First-principles data

cubic GaSb in F-43m, struck Ga lattice atom, one 7.57 eV recoil event along [-1 1 0.2] in a 144-atom cell at 0 K, 4-fold coordinated by Sb, launched 43° from the vector to a bonded neighbour, initial line of flight passing 0.6 Å from the Ga atom 4.3 Å ahead by r²SCAN molecular dynamics → displacement of the primary knock-on atom from its lattice site at 57.77 fs 2.03 Å, displacement of the primary knock-on atom from its lattice site at 86.39 fs 2.75 Å, displacement of the primary knock-on atom from its lattice site at 132.92 fs 3.56 Å, displacement of the primary knock-on atom from its lattice site at 192.92 fs 4.01 Å, displacement of the primary knock-on atom from its lattice site at 290.42 fs 4.53 Å, displacement of the primary knock-on atom from its lattice site at 440.42 fs 5.44 Å
interstitial O atom in the vicinity of the a-HfO2/a-InGaZn4O7 interface, distance to interface 1 = 2.4 Å, in a-HfO2, local coordination 3 Hf + 1 O at q = +2, 4 Hf at q = -2 by DFT-r2SCAN (remark: one site in one model; includes a wider rearrangement of the stack; the defect moves or rebonds away from this site; not converged with the cell's size; its depth differs with its charge; the same calculation in HSE06 missed its lab check) → defect effective U parameter centered on charge state 0 2.22 eV
HfZrO4 in Pc, F–Y defect pair (FO–YZr), polar orthorhombic phase, Hf and Zr in alternate (001) planes, charge -1, spin 1/2, on the O site with 1 Hf and 2 Zr at a mean 2.11 Å, about C1 symmetry, nucleus: O with 2 Zr at 2.01 to 2.21 Å and 1 Hf at 2.08 Å, 2.21 Å from the atom with the most spin by r²SCAN on HSE06 geometries (remark: this charge is never the stable one; in a test radical the isotropic part was over 25% off the all-electron value) → ¹⁷O A_iso -8.15 MHz, axial component of the ¹⁷O hyperfine tensor, (A∥ − A_iso)/2 -3.30 MHz
reaction AlH3(N(CH3)3)* → AlH2(N(CH3)3)* + H* on Al-terminated RuAl(100) precovered with 2.5 (EtCp) per nm², simulation cell of 1.61 nm² in the surface plane by optB88-vdW//rev-vdW-DF2 (remark: the same calculation in rev-vdW-DF2 missed its lab check on clean surfaces' barriers; the layer rearranges into a higher form than its reference, and a lower one may exist; the search may have missed a lower arrangement of the layer; the clean surface's cell may differ in width) → ΔΔE_TS (covered − clean, each vs. gas phase) 1.06 eV
4H-SiC in P63mc, B on C's site next to Mg on Si's site, 4H polytype, charge -2, spin 1/2, on the quasi-cubic site of C and the quasi-cubic site of Si, about C3v symmetry, nucleus: C with 4 Si at 1.89 to 1.91 Å, 5.23 Å from the atom with the most spin by r²SCAN on HSE06 geometries (remark: in a test radical the isotropic part was over 25% off the all-electron value) → isotropic ¹³C hyperfine coupling constant 8.14 MHz, dipolar part of the ¹³C hyperfine interaction, (A∥ − A_iso)/2 0.16 MHz
transition state of N penetration into the ferromagnetic Co(0001) surface, 10.5 N nm⁻² adsorbed layer with 5 atoms per cell, most weakly bound atom, between its lowest-energy site at depth 0 to 2.15 Å and that at depth 2.15 to 4.3 Å, other atoms of the layer left on the surface by rev-vdW-DF2 → frozen-host vibration frequency of the nitrogen atom for the softer of its two modes transverse to the path 725 cm^-1, higher of the two N vibrational frequencies perpendicular to the path (host atoms fixed) 742 cm^-1
amorphous oxide of In and Ga in the atomic ratio 3:1, 108 O atoms, defect-free, melt-quenched sample 5 by r²SCAN with semicore states (remark: such values missed their lab check; a learned potential made the glass) → average magnitude of the ¹⁷O quadrupole coupling constant C_Q over all O atoms 3.13 MHz, average magnitude of C_Q(¹⁷O) for the 41 O atoms bonded to 3 metals 4.53 MHz, average magnitude of C_Q(¹⁷O) for the 66 O atoms bonded to 4 metals 2.29 MHz
cubic C in Fd-3m, substitutional Nb dopant (NbC), charge 0, spin 1/2, about D2d symmetry, nucleus: Nb with 12 C at 1.89 to 2.59 Å, part of the defect and with the most spin by DFT-HSE06 (remark: transition-metal guests' couplings missed their lab check; the orbital term is left out, and may be large) → dipolar ⁹³Nb hyperfine coupling T (A∥ = A_iso + 2T) -78.6 MHz
amorphous oxide of In and Ga in the atomic ratio 2:1, O atom (bonded to 2 In and 2 Ga; 3.94 Å from the defect) at interstitial H (charge -1; as H on metal; nearest metals In at 1.7 Å, Ga at 2.6 Å, In at 2.8 Å, In at 3.0 Å and In at 3.4 Å) by HSE06 on r²SCAN geometries (remark: such values missed their lab check; a learned potential made the glass; usually not the lowest form at this charge; includes a lasting rearrangement of the glass; the sign means little, as η is near 1) → ¹⁷O NMR quadrupolar coupling parameter C_Q 1.72 MHz
aminated m-HfO2(001) surface with bridging NH2 and bridging OH coverages of 3.8 and 3.8 nm⁻², respectively, surface Hf atom (bonded to 5 O and N, and to F of the adsorbate; 1.1 Å below the adsorbate-free surface's top heavy atom; one of 2 alike) beside reacted hexafluorobutadiene (split into C4F5 (on O) and F (on Hf)), at a coverage of 0.95/nm² by r²SCAN+rVV10 (remark: the surface is metastable, as it has a lower form; other products may be lower) → smallest bond length d(Hf–O) 1.98 Å, max. Hf-O bond distance 2.30 Å, hafnium–nitrogen bond length 2.21 Å, interatomic distance of the Hf-F bond (substrate to adsorbate) 2.17 Å
HO2⁻-induced Si–O scission in Si(OSiH3)3-OH (a cluster mimicking SiO2) in aqueous medium via a pathway that preserves the reagent's O–O bond, 3 extra explicit H2O, [etchant] = 1 M, associative pathway by r²SCAN-D4/SMD//B3LYP-D4 (remark: this method missed its lab check; the change with temperature is unreliable) → log10 of the pseudo-first-order Eyring rate constant per bond in s⁻¹ at 80 °C and 1 mol/L etchant 2.6
isolated Y adatom on an unsupported 1T-PtSe2 monolayer by DFT-HSE06 (remark: the same atoms are lower as another defect; such values missed their lab check) → (+/0) donor level above the valence band 0.70 eV, (+/0) donor level below the conduction band 1.28 eV, (+1/0) charge transition level relative to the vacuum level -5.43 eV, (0/-) acceptor level above the valence band 1.15 eV, (0/-) acceptor level below the conduction band 0.82 eV, (0/-1) charge transition level relative to the vacuum level -4.98 eV
single Co adatom on monolayer WSe2 under 1.5% of biaxial tension by HSE06+D3(BJ)//r²SCAN+rVV10 (remark: the same calculation in r2SCAN+rVV10 missed its lab check on metal adatoms; the adatom is metastable, as it's lower once it enters or rearranges the surface) → adsorption energy referenced to the isolated gas-phase atom (negative if bound) -0.952 eV
amorphous Ga2O3, O atom (bonded to 3 Ga; 2.55 Å from the defect) at interstitial H (charge -1; as H on metal; nearest metals Ga at 1.6 Å, Ga at 1.9 Å, Ga at 2.9 Å, Ga at 3.0 Å and Ga at 3.4 Å) by HSE06 on r²SCAN geometries (remark: such values missed their lab check; a learned potential made the glass; usually not the lowest form at this charge; includes a lasting rearrangement of the glass) → ¹⁷O NMR quadrupolar coupling parameter C_Q 5.72 MHz
GaAs, Zn–vacancy defect pair (ZnGa–VAs), charge 0, atom: Zn with 3 As at 2.38 Å, part of the defect by PBEsol ΔSCF on r²SCAN geometries (remark: such values missed their lab check, which had only other elements; one k-point can split like atoms by about 0.3 eV) → Zn 2p core-level binding energy shift relative to substitutional Zn on the Ga site in charge state -1 0.68 eV
tetragonal (P4mm) PbZr0.5Ti0.5O3(001) sandwiched between short-circuited Ir(001) electrodes, 17 cation planes thick, ending in (Zr,Ti)O2, ordered alloy, fcc Ir strained to fit the film, abrupt single-domain model, at the interface that the polarization points toward by r²SCAN+rVV10 (remark: not checked against measurements) → density of atomic contacts across the interface between film-side O and electrode-side Ir 12.6 per nm², smallest interatomic separation between film-side O and electrode-side Ir 2.23 Å, average length of interfacial contacts between O atoms of the film and Ir atoms of the electrode 2.23 Å, density of atomic contacts across the interface between film-side Ti and electrode-side Ir 12.6 per nm², smallest interatomic separation between film-side Ti and electrode-side Ir 2.72 Å, average length of interfacial contacts between Ti atoms of the film and Ir atoms of the electrode 2.72 Å
SnF4(001), ligand transfer F* + TiCl4 → Cl* + TiFCl3, which hands Cl to a top Sn atom (originally bonded to 6 F; already with 1 Cl in place of as many F), 1.65 nm² cell by RPBE//r²SCAN+rVV10 (remark: not checked against measurements; the product has a lower form) → reaction energy from the separated reactants to the separated products 0.76 eV, product desorption energy 0.00 eV
gas-phase ligand exchange Rh(MeCp)(chd) + AlCl3 → Rh(chd)Cl + Al(MeCp)Cl2, chd: 1,3-cyclohexadiene by transition-state theory with Eckart tunneling on ωB97M-V//ωB97X-D3(BJ) (remark: not checked against measurements; in ωB97M-V at 300 °C it's limited by the products' separation, so only an upper bound; one step's saddle wasn't found in DFT; overstated, as the saddle lies below the reactants) → log₁₀ of the rate coefficient in cm³ molecule⁻¹ s⁻¹ at 100 °C in the high-pressure limit -27.8, log₁₀ of the rate coefficient in cm³ molecule⁻¹ s⁻¹ at 200 °C in the high-pressure limit -23.7, log₁₀ of the rate coefficient in cm³ molecule⁻¹ s⁻¹ at 300 °C in the high-pressure limit -21.1, log₁₀ of the rate coefficient in cm³ molecule⁻¹ s⁻¹ at 400 °C in the high-pressure limit -19.2
amorphous oxide of Ga and Zn in the atomic ratio 1:1, O atom (bonded to 2 Ga and 2 Zn; 3.50 Å from the defect) at interstitial H (charge -1; as a hydroxyl; nearest metals Zn at 2.3 Å, Zn at 2.5 Å, Zn at 2.6 Å, Zn at 2.6 Å and Ga at 2.8 Å) by DFT-r2SCAN (remark: not checked against measurements; a learned potential made the glass; metals trap two of the electrons; without the cell's charged background, about 0.2 eV higher per unit of positive charge; with the core hole its sign may differ) → initial-state chemical shift of the O 1s binding energy from its mean in the defect-free film -0.57 eV, initial-state oxygen 1s core-electron binding energy minus that of the same atom without the defect 0.17 eV
the reaction Rh(C2H4)2(acac)* → Rh(CH3C(O)CHC(CH2)O)(C2H4)2* + H* on Rh(211) precovered with 7.3 CO per nm², 1.78 nm² cell, acac: acetylacetonate by harmonic transition-state theory on rev-vdW-DF2 (remark: this method missed its lab check on clean surfaces' barriers; may be too fast, as any rise to the separated fragments isn't counted) → base-10 logarithm of the forward reaction rate constant in s⁻¹ at 200 °C 7.2, base-10 logarithm of the forward reaction rate constant in s⁻¹ at 300 °C 8.0, base-10 logarithm of the forward reaction rate constant in s⁻¹ at 400 °C 8.6, log10 of the reactive uptake coefficient at 300 °C, excluding site blocking by the layer 0.0
clean W(110), ordered monolayer of the phosphonic acid C18H39O3P (R-PO(OH)2 → RPO3H* + ½ H2, R = octadecyl), 4.04 molecules/nm², 2 per cell by r²SCAN+rVV10 on rev-vdW-DF2 geometries (remark: this kind of calculation missed its lab check; such changes were mostly too negative) → ΔWF upon coating -2.79 eV
parallel bilayer of WS2 on MoS2 sliding from AbA BcB to AbA CaC stacking, stacking written from the bottom layer up, anion sites capitalized, lattice mismatch fully accommodated by strain by optB86b-vdW (remark: not checked against measurements) → maximum interlayer shear stress for sliding out of AbA CaC stacking 490 MPa
hydroxylated α-cristobalite SiO2(101) (single silanols, 4.9 OH/nm²), band of the antisymmetric N-H stretch of NH2 bonded to Hf (one mode per cell) at the reacting site after the step O-HfI3* + NH3 → O-HfI2(NH2)* + HI (earlier: HfI4 binds at O-H and loses I as HI), lateral cell size 1.6 nm² by DFT-PBEsol (remark: not checked against measurements; another conformer than in r2SCAN+rVV10; the product may have lower forms; rough, from few k-points) → IR intensity per cell summed over both in-plane directions 4.9 km/mol
c-BAs, Be–C defect pair (BeB–CAs), ground-state configuration in each charge state by DFT-r2SCAN (remark: not checked against measurements) → lowest principal value of the force dipole tensor at defect charge q = 0 (positive when it dilates the crystal) -13.4 eV, intermediate principal elastic dipole component, charge 0 (sign convention: positive = expansive) -6.5 eV, elastic dipole tensor, max. principal value (q = 0, > 0 for expansion) -6.5 eV